Simulation summary

We ran LAK with a full core hole on r²SCAN geometries on an O atom (neighbours Zn at 1.94 Å (which has 3 O), Zn at 1.97 Å (3 O), Zn at 2.01 Å (4 O), Zn at 2.06 Å (4 O); 3.24 Å from the defect) at an O vacancy (charge 0; the missing O was bonded to 2 In and 2 Zn; nearest metals In at 1.3 Å, Zn at 2.1 Å, In at 2.4 Å, Zn at 3.1 Å and Zn at 3.1 Å) in amorphous In-Ga-Zn-O (In:Ga:Zn = 2:1:3) (broadening = 1 eV, energy calibrated to expt. ZnO peak) (remark: not checked against measurements; a learned potential made the glass) and found that its peak cross-section of the O K-edge absorption (1st of 4 peaks) is 0.84 Mb, its peak cross-section of the O K-edge absorption (2nd of 4 peaks) is 1.02 Mb, its peak cross-section of the O K-edge absorption (3rd of 4 peaks) is 0.83 Mb and its peak cross-section of the O K-edge absorption (4th of 4 peaks) is 0.49 Mb. When an O atom (neighbours Zn at 2.00 Å (which has 4 O), In at 2.07 Å (6 O), In at 2.15 Å (6 O), Zn at 2.16 Å (5 O)) in amorphous In-Zn oxide (In:Zn = 2:1) (defect-free, quenched sample 8, 1 eV broadening, energy scale calibrated to ZnO's measured peak) is calculated with r²SCAN with a full core hole (remark: not checked against measurements; a learned potential made the glass), the peak cross-section of the O K-edge absorption (1st of 3 peaks) is 0.75 Mb, the peak cross-section of the O K-edge absorption (2nd of 3 peaks) is 0.96 Mb and the peak cross-section of the O K-edge absorption (3rd of 3 peaks) is 0.33 Mb. We ran r²SCAN with a full core hole on an O atom (neighbours Ga at 1.96 Å (which has 4 O), In at 2.21 Å (5 O), In at 2.21 Å (5 O), In at 2.23 Å (6 O)) in amorphous InGaZnO$_{4}$ with a low mass density of 5.53 g cm⁻³ (defect-free, melt-quenched sample 8, broadened by 1 eV, energy scale aligned to the experimental peak of ZnO) (remark: not checked against measurements; a learned potential made the glass) and found that its peak cross-section of the O K-edge absorption (1st of 3 peaks) is 1.19 Mb, its peak cross-section of the O K-edge absorption (2nd of 3 peaks) is 0.80 Mb and its peak cross-section of the O K-edge absorption (3rd of 3 peaks) is 0.40 Mb. When an O atom (neighbours Ga at 1.86 Å (which has 4 O), In at 2.12 Å (6 O), In at 2.30 Å (6 O), Zn at 2.39 Å (5 O)) in amorphous In-Ga-Zn-O (In:Ga:Zn = 2:3:1) (defect-free, melt-quenched sample 4, broadened by 1 eV, energy scale aligned to the experimental peak of ZnO) is calculated with LAK with a full core hole on r²SCAN geometries (remark: not checked against measurements; a learned potential made the glass), the peak cross-section of the O K-edge absorption (1st of 4 peaks) is 0.87 Mb, the peak cross-section of the O K-edge absorption (2nd of 4 peaks) is 0.88 Mb, the peak cross-section of the O K-edge absorption (3rd of 4 peaks) is 0.91 Mb and the peak cross-section of the O K-edge absorption (4th of 4 peaks) is 0.35 Mb. We ran r²SCAN with a full core hole on an O atom (neighbours Ga at 1.89 Å (which has 4 O), Zn at 2.00 Å (4 O), Zn at 2.04 Å (3 O), Zn at 2.11 Å (5 O); 2.8 Å from the defect) at an O vacancy (charge +2; the missing O was bonded to 1 Ga and 3 Zn; nearest metals Zn at 2.1 Å, Zn at 2.3 Å, Zn at 2.5 Å, Ga at 3.1 Å and Zn at 3.3 Å) in amorphous Ga-Zn mixed oxide with a molar Ga-to-Zn ratio of 1:2 (broadening = 1 eV, energy calibrated to expt. ZnO peak) (remark: not checked against measurements; a learned potential made the glass; includes a lasting rearrangement of the glass) and found that its peak cross-section of the O K-edge absorption (1st of 3 peaks) is 1.01 Mb, its peak cross-section of the O K-edge absorption (2nd of 3 peaks) is 0.91 Mb and its peak cross-section of the O K-edge absorption (3rd of 3 peaks) is 0.54 Mb. When an O atom (of a hydroxyl; neighbours Ga at 1.87 Å (which has 4 O), In at 2.07 Å (6 O); H at 1.019 Å; 1.02 Å from the defect) at interstitial H (charge +1; as a hydroxyl; nearest metals Ga at 2.4 Å, In at 2.6 Å, In at 2.9 Å, In at 2.9 Å and In at 3.1 Å) in amorphous In-Ga-Zn-O (In:Ga:Zn = 3:2:1) (broadening = 1 eV, energy calibrated to expt. ZnO peak) is calculated with r²SCAN with a full core hole (remark: not checked against measurements; a learned potential made the glass; includes a lasting rearrangement of the glass), the peak cross-section of the O K-edge absorption (1st of 2 peaks) is 0.75 Mb and the peak cross-section of the O K-edge absorption (2nd of 2 peaks) is 1.29 Mb. When an O atom (neighbours In at 2.05 Å (which has 4 O), In at 2.06 Å (5 O), In at 2.15 Å (6 O); 3.3 Å from the defect) at an O vacancy (charge +2; the missing O was bonded to 4 In; nearest metals In at 2.3 Å, In at 2.5 Å, In at 2.7 Å, In at 2.8 Å and Zn at 3.1 Å) in amorphous In-Zn mixed oxide with a molar In-to-Zn ratio of 1:1 (broadening = 1 eV, energy calibrated to expt. ZnO peak) is calculated with r²SCAN with half a core hole (remark: not checked against measurements; a learned potential made the glass; includes a lasting rearrangement of the glass), the peak cross-section of the O K-edge absorption (1st of 2 peaks) is 1.04 Mb and the peak cross-section of the O K-edge absorption (2nd of 2 peaks) is 0.85 Mb. We ran LAK with a full core hole on r²SCAN geometries on an O atom (neighbours Ga at 1.89 Å (which has 4 O), Zn at 2.00 Å (4 O), Zn at 2.03 Å (4 O), Zn at 2.11 Å (5 O)) in amorphous Ga-Zn mixed oxide with a molar Ga-to-Zn ratio of 1:5 (defect-free, melt-quenched sample 3, broadened by 1 eV, energy scale aligned to the experimental peak of ZnO) (remark: not checked against measurements; a learned potential made the glass) and found that its peak cross-section of the O K-edge absorption (1st of 2 peaks) is 1.37 Mb and its peak cross-section of the O K-edge absorption (2nd of 2 peaks) is 0.52 Mb. When an O atom (of a hydroxyl; neighbours Ga at 2.11 Å (which has 6 O), In at 2.18 Å (6 O), In at 2.51 Å (6 O); H at 1.008 Å; 1.01 Å from the defect) at interstitial H (charge +1; as a hydroxyl; nearest metals Ga at 2.5 Å, In at 2.5 Å, In at 2.6 Å, Ga at 2.7 Å and In at 2.8 Å) in amorphous In-Ga-Zn-O (In:Ga:Zn = 4:2:3) (broadening = 1 eV, energy calibrated to expt. ZnO peak) is calculated with r²SCAN with half a core hole (remark: not checked against measurements; a learned potential made the glass), the peak cross-section of the O K-edge absorption (1st of 2 peaks) is 0.70 Mb and the peak cross-section of the O K-edge absorption (2nd of 2 peaks) is 1.69 Mb. We ran r²SCAN with half a core hole on an O atom (neighbours Ga at 1.84 Å (which has 4 O), Ga at 1.84 Å (5 O), Zn at 2.05 Å (4 O)) in amorphous Ga-Zn oxide (Ga:Zn = 2:1) (defect-free, quenched sample 5, 1 eV broadening, energy scale calibrated to ZnO's measured peak) (remark: not checked against measurements; a learned potential made the glass) and found that its peak cross-section of the O K-edge absorption (1st of 2 peaks) is 0.97 Mb and its peak cross-section of the O K-edge absorption (2nd of 2 peaks) is 1.12 Mb. We ran r²SCAN with a full core hole on an O atom (neighbours Ga at 1.84 Å (which has 4 O), Ga at 1.86 Å (4 O), Zn at 1.95 Å (4 O)) in amorphous Ga-Zn mixed oxide with a molar Ga-to-Zn ratio of 1:1 (defect-free, melt-quenched sample 6, broadened by 1 eV, energy scale aligned to the experimental peak of ZnO) (remark: not checked against measurements; a learned potential made the glass) and found that its peak cross-section of the O K-edge absorption (1st of 3 peaks) is 1.19 Mb, its peak cross-section of the O K-edge absorption (2nd of 3 peaks) is 1.27 Mb and its peak cross-section of the O K-edge absorption (3rd of 3 peaks) is 0.37 Mb. We ran r²SCAN with a full core hole on an O atom (neighbours Ga at 1.83 Å (which has 4 O), Zn at 1.92 Å (4 O), Zn at 1.93 Å (4 O)) in amorphous In-Ga-Zn-O (In:Ga:Zn = 1:3:6) (defect-free, melt-quenched sample 8, broadened by 1 eV, energy scale aligned to the experimental peak of ZnO) (remark: not checked against measurements; a learned potential made the glass) and found that its peak cross-section of the O K-edge absorption (1st of 3 peaks) is 1.16 Mb, its peak cross-section of the O K-edge absorption (2nd of 3 peaks) is 0.92 Mb and its peak cross-section of the O K-edge absorption (3rd of 3 peaks) is 0.41 Mb. When an O atom (neighbours Zn at 1.95 Å (which has 4 O), Zn at 2.12 Å (4 O), In at 2.19 Å (5 O), In at 2.35 Å (6 O); 2.2 Å from the defect) at an O vacancy (charge +2; the missing O was bonded to 1 In and 4 Zn; nearest metals Zn at 2.0 Å, Zn at 2.1 Å, Zn at 2.3 Å, In at 2.4 Å and Zn at 3.0 Å) in amorphous In-Zn mixed oxide with a molar In-to-Zn ratio of 1:3 (broadening = 1 eV, energy calibrated to expt. ZnO peak) is calculated with r²SCAN with half a core hole (remark: not checked against measurements; a learned potential made the glass; includes a lasting rearrangement of the glass), the peak cross-section of the O K-edge absorption (1st of 2 peaks) is 1.29 Mb and the peak cross-section of the O K-edge absorption (2nd of 2 peaks) is 1.00 Mb. We ran LAK with a full core hole on r²SCAN geometries on an O atom (neighbours Zn at 2.00 Å (which has 5 O), In at 2.09 Å (6 O), In at 2.12 Å (6 O); 2.66 Å from the defect) at an O vacancy (charge +2; the missing O was bonded to 4 In; nearest metals In at 2.0 Å, In at 2.5 Å, In at 2.9 Å, In at 3.0 Å and Zn at 3.2 Å) in amorphous In-Zn mixed oxide with a molar In-to-Zn ratio of 5:1 (broadening = 1 eV, energy calibrated to expt. ZnO peak) (remark: not checked against measurements; a learned potential made the glass; includes a lasting rearrangement of the glass) and found that its peak cross-section of the O K-edge absorption (1st of 2 peaks) is 0.86 Mb and its peak cross-section of the O K-edge absorption (2nd of 2 peaks) is 0.65 Mb. We ran r²SCAN with half a core hole on an O atom (neighbours Zn at 2.00 Å (which has 4 O), Zn at 2.01 Å (4 O), In at 2.14 Å (6 O), In at 2.34 Å (6 O)) in amorphous In-Ga-Zn-O (In:Ga:Zn = 5:1:6) (defect-free, melt-quenched sample 6, broadened by 1 eV, energy scale aligned to the experimental peak of ZnO) (remark: not checked against measurements; a learned potential made the glass) and found that its peak cross-section of the O K-edge absorption (1st of 2 peaks) is 1.04 Mb and its peak cross-section of the O K-edge absorption (2nd of 2 peaks) is 1.31 Mb. When an O atom (neighbours In at 2.12 Å (which has 6 O), In at 2.15 Å (3 O), In at 2.19 Å (6 O); 3.67 Å from the defect) at an O vacancy (charge 0; the missing O was bonded to 4 In; nearest metals In at 1.8 Å, In at 2.1 Å, In at 2.3 Å, In at 2.7 Å and Ga at 3.7 Å) in amorphous In-Ga mixed oxide with a molar In-to-Ga ratio of 2:1 (broadening = 1 eV, energy calibrated to expt. ZnO peak) is calculated with r²SCAN with a full core hole (remark: not checked against measurements; a learned potential made the glass), the peak cross-section of the O K-edge absorption (1st of 3 peaks) is 0.92 Mb, the peak cross-section of the O K-edge absorption (2nd of 3 peaks) is 0.73 Mb and the peak cross-section of the O K-edge absorption (3rd of 3 peaks) is 0.44 Mb. We ran r²SCAN with half a core hole on an O atom (neighbours Ga at 1.92 Å (which has 4 O), Ga at 2.00 Å (5 O), In at 2.32 Å (6 O), In at 2.34 Å (6 O); 2.5 Å from the defect) at an O vacancy (charge +2; the missing O was bonded to 3 In and 1 Ga; nearest metals In at 2.0 Å, In at 2.0 Å, Ga at 2.2 Å, In at 2.6 Å and Ga at 3.7 Å) in amorphous In-Ga mixed oxide with a molar In-to-Ga ratio of 3:1 (broadening = 1 eV, energy calibrated to expt. ZnO peak) (remark: not checked against measurements; a learned potential made the glass) and found that its peak cross-section of the O K-edge absorption (1st of 2 peaks) is 1.31 Mb and its peak cross-section of the O K-edge absorption (2nd of 2 peaks) is 1.00 Mb. We ran r²SCAN with half a core hole on an O atom (neighbours Ga at 1.90 Å (which has 4 O), Ga at 1.93 Å (4 O), Ga at 1.97 Å (4 O); 1.5 Å from the defect) at an O vacancy (charge +2; the missing O was bonded to 3 Ga; nearest metals Ga at 1.4 Å, Ga at 2.2 Å, Ga at 2.4 Å, Ga at 3.4 Å and Ga at 3.5 Å) in amorphous In-Ga mixed oxide with a molar In-to-Ga ratio of 1:5 (broadening = 1 eV, energy calibrated to expt. ZnO peak) (remark: not checked against measurements; a learned potential made the glass; the structure isn't a minimum in HSE06; includes a lasting rearrangement of the glass) and found that its peak cross-section of the O K-edge absorption (1st of 2 peaks) is 1.35 Mb and its peak cross-section of the O K-edge absorption (2nd of 2 peaks) is 0.44 Mb.